| compound | symmetry | system | method | remark | result |
|---|---|---|---|---|---|
| Ba5Ge2N6 | C2/c | Cr on Ge's site | the study of a defect (r2SCAN, against HSE06's band edges, with one trapped carrier's self-interaction removed) | - | E_form (mid-gap Fermi level, growth conditions favoring the defect) 0.29 eV; mid-gap defect formation energy minimised over sites and allowed chemical potentials 0.29 eV |
| La2Rh3Sn5 | Ibam | - | r2SCAN+rVV10 | the magnetic order is undecided | net spin moment 0.0 μ_B/atom |
| SnZr3O8 | P1 | (1-10) face | r2SCAN | with the H2O split | Ead for H2O adsorption -1.97 eV |
| ordered Cd0.5Zn0.5Te | I-42d | beryllium interstitial | r2SCAN+rVV10 | with the framework broken | interstitial beryllium binding energy -2.55 eV |